Simulation summary

* GdAg3Si2 (P6/mmm): MACE-MPA-0 (machine-learned potential) bulk elastic modulus 83 GPa
* CuAl3 (Pm-3m): PET-MAD-S 1.6 (machine-learned potential) bulk elastic modulus 100 GPa
* NaLaTi2O6 (sodium lanthanum titanate) (P4/mmm): PBEsol bulk elastic modulus 192 GPa
* CuCo4Ni3 (P-4m2): MACE-MPA-0 (machine-learned potential) bulk elastic modulus 203 GPa
* B1 tantalum(IV) carbide: PBEsol bulk elastic modulus 347 GPa; vs measured: bulk modulus 283 GPa (rock salt, single crystal, from measured single-crystal elastic constants)
* Hf2V2GeSi (P4mm): SevenNet-l3i5 (machine-learned potential) bulk elastic modulus 148 GPa
* InN (indium mononitride) (P63/mmc): PET-MAD-S 1.6 (machine-learned potential) bulk elastic modulus 172 GPa; vs measured: InN (wurtzite, P63mc): bulk modulus 140 GPa (300 K, adiabatic, derived from measured elastic constants)
* PdNi3Ge2Si2 (Pm): MACE-MPA-0 (machine-learned potential) bulk elastic modulus 140 GPa
* TlAlBi2 (P4/mmm): PET-MAD-S 1.6 (machine-learned potential) bulk elastic modulus 31 GPa
* TiSi3Ge4 (P-43m): PET-OMat-S (machine-learned potential) bulk elastic modulus 63 GPa
* Sn3ZrS4Se4 (P-3m1): PET-OMAD-S+D3(BJ) (machine-learned potential) bulk elastic modulus 44 GPa
* Cd4Zn2SSe5 (P3m1): Stillinger-Weber (force field) bulk elastic modulus 59 GPa
* GeC (germanium carbide) (Fm-3m), in the SiC lattice: PET-MAD-S 1.6 (machine-learned potential) bulk elastic modulus 443 GPa
* ordered Ge0.5Si0.5S2 (P-4m2): SevenNet-l3i5+D3(BJ) (machine-learned potential) bulk elastic modulus 28 GPa
* PbSi4C5 (R3m): GFN1-xTB (tight binding) bulk elastic modulus 180 GPa
* Ti2MoN3 (P-3m1): SevenNet-0 (machine-learned potential) bulk elastic modulus 291 GPa
* In3PAsSb (P3m1): PET-MAD-S 1.6 (machine-learned potential) bulk elastic modulus 53 GPa
* ordered Si0.5Ge0.5 (Imm2), in the SiSn lattice: GFN1-xTB (tight binding) bulk elastic modulus 51 GPa
* AlBiFe2O6 (R3): MACE-MPA-0 (machine-learned potential) bulk elastic modulus 155 GPa
* InAlS3 (R-3c): MACE-MPA-0 (machine-learned potential) bulk elastic modulus 76 GPa
* W2IrCo5 (Amm2): MACE-MPA-0 (machine-learned potential) bulk elastic modulus 291 GPa
* Tl4VSnF12 (P-3m1): MACE-MPA-0 (machine-learned potential) bulk elastic modulus 25 GPa
* ordered CdS0.75Te0.25 (P3m1): PET-MAD-S 1.6 (machine-learned potential) bulk elastic modulus 53 GPa
* ordered NiIn0.5Al0.5 (P4/mmm): MACE-MPA-0 (machine-learned potential) bulk elastic modulus 145 GPa